Simulation summary

The initial uptake of RuO4 with no inhibitor on bare Ru(0001) versus hydroxylated hexagonal La2O3(0001), with 10.0 OH per nm² (precursor at 10 Pa) was studied in transition-state theory on rev-vdW-DF2//r2SCAN+rVV10 (no better than guessing on published processes) (remark: this method missed its lab check on sticking probabilities; first steps on ideal surfaces, not a film's selectivity; the limits are for a further step that takes 1 s or no time; the slab has a lower form; this approach missed its lab check on selectivity; uptake on Ru(0001) may be too high), where its lower limit of log10 of the uptake rate on Ru(0001) over that on La2O3 (150 °C) equals 0.8, its lower limit of log10 of the uptake rate on Ru(0001) over that on La2O3 (250 °C) equals 1.5, its lower limit of log10 of the uptake rate on Ru(0001) over that on La2O3 (350 °C) equals 1.9, its upper limit of log10 of the uptake rate on Ru(0001) over that on La2O3 (150 °C) equals 10.6, its upper limit of log10 of the uptake rate on Ru(0001) over that on La2O3 (250 °C) equals 11.9 and its upper limit of log10 of the uptake rate on Ru(0001) over that on La2O3 (350 °C) equals 12.8.
Within transition-state theory on ωB97M-V//r2SCAN+rVV10, tetrakis(dimethylamido)hafnium adsorbed on a full inhibitor layer of phenylphosphonic acid (bound by PhPO3H2 + OH* → PC6H5O3* + H* + H2O; 3.3 per nm²), less one molecule per cell, on non-crystalline HfO2 with 6.7 surface OH groups per square nanometer (1.19 nm² cell) (remark: not checked against measurements; one patch of a glass that a learned potential made; with estimated vibrations) is found to have a Arrhenius activation energy of molecular desorption (250 °C) of 0.95 eV, a log10 of the rate constant of molecular desorption in s⁻¹ (150 °C) of 7.8, a log10 of the rate constant of molecular desorption in s⁻¹ (250 °C) of 10.0 and a log10 of the rate constant of molecular desorption in s⁻¹ (350 °C) of 11.4.
The reaction [C8H17S]* + Hf(NMe2)4 → NMe2* + [C8H17S]Hf(NMe2)3 (Hf(NMe2)4 = tetrakis(dimethylamido)hafnium) at a full inhibitor layer of 1-octanethiol (bound by OctSH → C8H17S* + ½ H2; 6.1 per nm²) on clean W(110) (1.48 nm² cell) was studied in r2SCAN+rVV10 (remark: not checked against measurements; an inhibitor lifts off the surface, over an unknown barrier; from a constrained structure, not a true saddle), where its transition-state energy (relative to the separated reactants) equals 9.91 eV and its activation barrier (from the adsorbed state) equals 10.42 eV.
An inhibitor layer of iodoethane (bound by EtI → C2H5* + I*) on pristine TiN(100) (1.78 nm² cell) was studied in optB88-vdW//r2SCAN+rVV10 (remark: r2SCAN+rVV10 missed its lab check on layers' densities and losses; its electronic state is in doubt), where its reaction energy per added molecule (from 0 to 0.6 per nm²) equals -1.99 eV.
The reaction Mo(CO)2(NO)* + H2 → MoH(CO)2(NO)* + H* (with that H on an atom that held the fragment) on methylated amorphous SiO2 (a model of SiOCH), with 2.8 Si-CH3 and 1.4 OH per nm², carrying the product of O-H* + Mo(MeCp)(CO)2(NO) → O-Mo(CO)2(NO)* + MeCpH (1.45 nm² cell, gas at 10 Pa) was studied in transition-state theory on optB88-vdW//r2SCAN+rVV10 (remark: not checked against measurements; one patch of a glass that a learned potential made; the product can fall back, so it assumes a further step that takes 1 s; the slab may have a lower form; with estimated vibrations), where its log10 of the net rate per site in s⁻¹, ignoring competing reactions (150 °C) equals -22.0, its log10 of the net rate per site in s⁻¹, ignoring competing reactions (250 °C) equals -19.9, its log10 of the net rate per site in s⁻¹, ignoring competing reactions (350 °C) equals -18.6 and its log10 of the net rate per site in s⁻¹, ignoring competing reactions (450 °C) equals -17.6.
Within transition-state theory on rev-vdW-DF2//r2SCAN+rVV10, the reaction Hf(OiPr)4 → C12H27HfO4* + H* (by C-H scission; Hf(OiPr)4 = tetraisopropoxohafnium) at a full inhibitor layer of butanethiol (bound by BuSH → C4H9S* + ½ H2; 6.1 per nm²), less one molecule per cell, on bare Cu(111) (1.48 nm² cell, gas at 10 Pa) (remark: not checked against measurements; a surface atom is drawn up, over an unknown barrier; an unconfirmed saddle; with estimated vibrations) is found to have a log10 of the reverse rate constant in s⁻¹ (250 °C) of 8.8.
The reaction O-H* + RuCp2 → O-Ru(C5H5)* + CpH (RuCp2 = bis(cyclopentadienyl)ruthenium) on rutile SnO2(110) terminated by 4.7 terminal and 4.7 bridging OH groups per nm² (1.29 nm² cell, gas at 10 Pa) was studied in transition-state theory on optB88-vdW//r2SCAN+rVV10 (remark: r2SCAN+rVV10 missed its lab check on sticking probabilities; other bonds change too; sensitive to the slab's thickness), where its log10 of the reverse rate constant in s⁻¹ (250 °C) equals 9.0 and its log10 of the reaction probability per collision (250 °C) equals -14.4.
The reaction Ru(tmm)(CO)3 → Ru(tmm)(CO)2* + CO* (Ru(tmm)(CO)3 = tricarbonyl(trimethylenemethane)ruthenium) at a full inhibitor layer of aniline (bound by aniline → C6H6N* + ½ H2; 3.4 per nm²), less one molecule per cell, on clean WC(0001) (W-terminated) (0.88 nm² cell) was studied in optB88-vdW//r2SCAN+rVV10 (remark: not checked against measurements; the layer has a lower form), where its reaction energy (from the separated reactants to the adsorbed products) equals -2.03 eV.